First-principles data

## Ca3SiO (space group No. 74)
HSE06 + SOC results
thermoelectric power of the undoped crystal at 300 K: -58 uV/K
thermoelectric power of the undoped crystal at 600 K: 35 uV/K
thermoelectric power of the undoped crystal at 900 K: 52 uV/K

## Ag2CdSnS4 (space group Pmn21)
HSE06 + SOC results
thermoelectric power of the undoped crystal at 900 K: -575 uV/K

## BiRe2O6 (space group No. 15)
r2SCAN + SOC results
remark: The undoped crystal's own electrons and holes change the coefficient by 10 μV/K or more up to 10²¹ per cm³ at 300 K, up to 10²¹ at 600 K and up to 10²¹ at 900 K, and the second set's often at heavier doping and lower temperature too. Those values, of which some even have their sign reversed, hang on the overlap, and on giving electrons and holes the same relaxation time. r2SCAN can close a real gap. HSE06 gives these bands no gap
thermopower S at 300 K (undoped, direction of third-highest electrical conductivity): 0 uV/K
thermopower S at 600 K (undoped, direction of third-highest electrical conductivity): 6 uV/K
thermopower S at 900 K (undoped, direction of third-highest electrical conductivity): 9 uV/K

## ordered AgIn0.5Ga0.5O2 (space group No. 164)
r2SCAN + SOC results
remark: The undoped crystal's own electrons and holes change the coefficient by 10 μV/K or more up to 10¹⁸ per cm³ at 600 K and up to 10¹⁹ at 900 K, and the second set's often at heavier doping and lower temperature too. Those values, of which some even have their sign reversed, hang on the gap, and on giving electrons and holes the same relaxation time. r2SCAN usually makes a gap too narrow. HSE06 gives these bands a gap of 1.74 eV
thermoelectric power of the undoped crystal at 600 K: -423 uV/K
thermoelectric power of the undoped crystal at 900 K: -266 uV/K

## La3Si3Cl2 (space group No. 12)
r2SCAN + SOC results
remark: The undoped crystal's own electrons and holes change the coefficient by 10 μV/K or more up to 10²¹ per cm³ at 300 K, up to 10²¹ at 600 K and up to 10²¹ at 900 K, and the second set's often at heavier doping and lower temperature too. Those values, of which some even have their sign reversed, hang on the overlap, and on giving electrons and holes the same relaxation time. r2SCAN can close a real gap. HSE06 gives these bands no gap
thermopower S at 300 K (undoped, direction of third-highest electrical conductivity): 17 uV/K
thermopower S at 600 K (undoped, direction of third-highest electrical conductivity): 14 uV/K
thermopower S at 900 K (undoped, direction of third-highest electrical conductivity): 5 uV/K

## Ag2HgSiSe4 (space group No. 121)
r2SCAN + SOC results
remark: The undoped crystal's own electrons and holes change the coefficient by 10 μV/K or more up to 10¹⁹ per cm³ at 600 K and up to 10²⁰ at 900 K, and the second set's often at heavier doping and lower temperature too. Those values, of which some even have their sign reversed, hang on the gap, and on giving electrons and holes the same relaxation time. r2SCAN usually makes a gap too narrow. HSE06 gives these bands a gap of 0.94 eV
thermoelectric power of the undoped crystal at 300 K: -422 uV/K
thermoelectric power of the undoped crystal at 600 K: -200 uV/K
thermoelectric power of the undoped crystal at 900 K: -141 uV/K

## In2SeS2 (space group No. 164)
r2SCAN + SOC results
remark: The undoped crystal's own electrons and holes change the coefficient by 10 μV/K or more up to 10¹⁸ per cm³ at 600 K and up to 10²⁰ at 900 K, and the second set's often at heavier doping and lower temperature too. Those values, of which some even have their sign reversed, hang on the gap, and on giving electrons and holes the same relaxation time. r2SCAN usually makes a gap too narrow. HSE06 gives these bands a gap of 1.02 eV
thermoelectric power of the undoped crystal at 600 K: -337 uV/K
thermoelectric power of the undoped crystal at 900 K: -239 uV/K

## Ba2MgP2 (space group No. 72)
r2SCAN + SOC results
remark: The undoped crystal's own electrons and holes change the coefficient by 10 μV/K or more up to 10¹⁸ per cm³ at 900 K, and the second set's often at heavier doping and lower temperature too. Those values hang on the gap, and on giving electrons and holes the same relaxation time. r2SCAN usually makes a gap too narrow. HSE06 gives these bands a gap of 1.27 eV
thermoelectric power of the undoped crystal at 600 K: -152 uV/K
thermoelectric power of the undoped crystal at 900 K: -150 uV/K

## CuScSb2S5 (space group No. 36)
r2SCAN + SOC results
remark: The undoped crystal's own electrons and holes change the coefficient by 10 μV/K or more up to 10¹⁸ per cm³ at 900 K, and the second set's often at heavier doping and lower temperature too. Those values hang on the gap, and on giving electrons and holes the same relaxation time. r2SCAN usually makes a gap too narrow. HSE06 gives these bands a gap of 1.53 eV
thermoelectric power of the undoped crystal at 600 K: -429 uV/K
thermoelectric power of the undoped crystal at 900 K: -332 uV/K

## Ba3Bi2TeO9 (space group No. 165)
r2SCAN + SOC results
thermoelectric power of the undoped crystal at 900 K: -444 uV/K

## BaSnS3 (space group No. 62)
r2SCAN + SOC results
remark: The undoped crystal's own electrons and holes change the coefficient by 10 μV/K or more up to 10¹⁸ per cm³ at 900 K, and the second set's often at heavier doping and lower temperature too. Those values hang on the gap, and on giving electrons and holes the same relaxation time. r2SCAN usually makes a gap too narrow. HSE06 gives these bands a gap of 1.68 eV
thermoelectric power of the undoped crystal at 600 K: -253 uV/K
thermoelectric power of the undoped crystal at 900 K: -189 uV/K

## β-silver telluride
r2SCAN + SOC results
remark: The undoped crystal's own electrons and holes change the coefficient by 10 μV/K or more up to 10²⁰ per cm³ at 300 K, up to 10²⁰ at 600 K and up to 10²⁰ at 900 K, and the second set's often at heavier doping and lower temperature too. Those values hang on the overlap, and on giving electrons and holes the same relaxation time. r2SCAN can close a real gap. HSE06 gives these bands a gap of 0.03 eV
thermopower S at 300 K (undoped, direction of third-highest electrical conductivity): 171 uV/K
thermopower S at 600 K (undoped, direction of third-highest electrical conductivity): 150 uV/K
thermopower S at 900 K (undoped, direction of third-highest electrical conductivity): 124 uV/K